Calculations on NaMnO2 (P2/c) (-1.6% biaxial strain in the (010) plane) with GGA-PBEsol yield a longest distance from Na to its first shell of neighbours of 2.370 Å and a strain normal to the (010) plane of 0.938 %.